Simulation summary

MoMn3 (Cmcm)
functional: LDA
net magnetic moment μ: 0.70 μB/atom

Co3PtNi2 (P2/m)
functional: LDA
calculated Eg: 0.00 eV

HfScIr2 (Pm-3m)
functional: PBEsol
mean density of states in a window of roughly ±0.4 eV centred on EF: 0.701 states/eV per atom
highest phonon frequency at q = 0 for the cell used in the calculation: 295.2 cm^-1
energy difference ΔE with respect to the Fm-3m ordered configuration: 4.704 meV/atom

HfTiGe2O8 (C2/m)
functional: PBEsol
compression modulus: 226 GPa

C20H8Cl4N2 (P2_1/c), at 2 GPa
functional: r2SCAN+D3(BJ)
remark: without LO-TO splitting
highest optical phonon frequency at Γ: 3248 cm^-1

Si2CN4 (Aea2), -3% biaxial strain in the (010) plane
functional: r2SCAN
remark: doubtful
reciprocal of the direction-averaged inverse hole effective mass: 2.217 m_e

GaB3NPAs2 (Cm)
functional: GFN1-xTB (tight binding)
remark: without LO-TO splitting
highest optical phonon frequency at Γ: 743 cm^-1

SnNb2O6 (C2/c)
functional: LDA
calculated Eg: 1.59 eV
lab value: optical gap 2.3 eV (powder, diffuse reflectance)

Cs2MgGe (Cmcm)
functional: SOGGA
θD from the mean sound velocity: 120.5 K

Hf4N5 (C2/m)
functional: r2SCAN
volume per atom: 12.7 Å3/atom

K2NiH4 (I4/mmm), on the lattice of Rb2NiH4
functional: HSE06
calculated minimum direct band gap: 2.892 eV

ZnPbSeTe (P3m1), on the lattice of ZnHgSeTe
functional: r2SCAN
mean nearest-neighbour (NN) spacing: 2.560 Å
mean distance d_avg of the 4 nearest atoms from the Pb site: 2.872 Å

Ga4BPAs4 (Imm2)
functional: evGW0@r2SCAN
calculated minimum direct band gap: 0.961 eV

MgCN2 (R-3m), -3% uniaxial strain along [0001], other dimensions held
functional: HSE06
calculated minimum direct band gap: 5.794 eV
reciprocal of the direction-averaged inverse hole effective mass: 1.081 m_e
strain-induced change in total energy: 12.42 meV/atom
axial stress under uniaxial loading (tensile positive): -12.34 GPa

Zn4NiMnGa2 (P4/mmm)
functional: HSE06
remark: not the ground state
net magnetic moment μ: 0.57 μB/atom

C5H6N2O5 (P-1)
functional: OFR2
reciprocal of the direction-averaged inverse hole effective mass: 2.353 m_e

C6H2F4O2 (P2_1/c), +2% biaxial strain in the (010) plane
functional: PET-MAD-S 1.6+D3(BJ) (machine-learned potential)
remark: without LO-TO splitting
highest optical phonon frequency at Γ: 3431 cm^-1

Sn7Si2C3 (P3m1)
functional: PET-OMAD-S (machine-learned potential)
volume per atom: 20.3 Å3/atom

Co7NiGe4 (C2/m)
functional: SevenNet-l3i5 (machine-learned potential)
formation enthalpy: -0.18 eV per atom

SrMnIrAs2 (F222), +1.6% uniaxial strain along [001], other dimensions held
functional: PBEsol
net magnetic moment μ: 0.00 μB/atom

C17H22B10 (P-1), at 4 GPa
functional: r2SCAN+D3(BJ)
remark: doubtful
electron band mass: 2.79 m_e

NbNi2Si (Fm-3m)
functional: LDA
frequency of the lowest Γ-point optical mode (negative values denote imaginary frequencies): 124.7 cm^-1

Sr3NiN2O (P4/mmm), on the lattice of Ba3NiN2O
functional: r2SCAN
net magnetic moment μ: 0.29 μB/atom

Ga7AlTe2Se6 (P3m1), at 2 GPa
functional: HSE06+D3
calculated minimum direct band gap: 1.603 eV